Simulation summary

Formula	Symmetry	Case	Method	Remark	Result
ordered Na0.5Li0.5S	P3m1	-	PBEsol	doubtful	hole mass (harmonic mean over directions) 0.840 m_e
Zr2ScKO6	Amm2	-	PBEsol	-	hole mass (harmonic mean over directions) 1.780 m_e
ordered Sn0.125Si0.875C	Pm	-	SCAN	-	hole mass (harmonic mean over directions) 0.649 m_e
SnPbBr4	R-3m	-	LDA (VWN)	doubtful	hole mass (harmonic mean over directions) 2.729 m_e
ordered MgS0.25Se0.25Te0.5	Pm	-	GLLB-SC	doubtful	hole mass (harmonic mean over directions) 0.522 m_e
ordered Mg0.75Zn0.25O	R-3m	under biaxial strain of -3% in the (0001) plane	PBE	-	hole mass (harmonic mean over directions) 1.105 m_e; energy relative to the unstrained cell 21.42 meV/atom; mean in-plane stress, positive in tension -12.14 GPa
TiSnBa2O6	P4/mmm	under +3% shear between [100] and [001]	PBE	-	hole mass (harmonic mean over directions) 1.117 m_e; energy relative to the unstrained cell 4.042 meV/atom; shear stress 3.107 GPa
chalcopyrite NaPN2	-	(001) in-plane biaxial strain of -2.4%, no out-of-plane cell relaxation	PBE	doubtful	hole mass (harmonic mean over directions) 1.808 m_e
ZrHfSrPbO6	F-43m	-	PBEsol	doubtful	hole mass (harmonic mean over directions) 1.474 m_e
MnGeO4	Cmmm	under biaxial strain of -1% in the (001) plane	PBE	-	hole mass (harmonic mean over directions) 1.643 m_e; largest spin moment on one atom 2.620 μB; energy relative to the unstrained cell 2.526 meV/atom; mean in-plane stress, positive in tension -3.840 GPa
Co3LaB4O12	R32	-	PBEsol	doubtful	hole mass (harmonic mean over directions) 2.158 m_e
SnZrBa2O6	Fm-3m	pressurized to 2 GPa	PBEsol	doubtful	hole mass (harmonic mean over directions) 1.176 m_e
ZrSi2O6	C2/c	-	PBE	doubtful	hole mass (harmonic mean over directions) 2.916 m_e
AlB3N4	P3m1	+1% biaxial strain in the (11-20) plane	r2SCAN+D4	-	hole mass (harmonic mean over directions) 0.925 m_e
PbMgSeTe	P3m1	-	PBEsol	-	hole mass (harmonic mean over directions) 0.448 m_e
ScLuSi2O7	C2/c	C2 ordering, 33% unlike pairs	r2SCAN	doubtful	hole mass (harmonic mean over directions) 2.792 m_e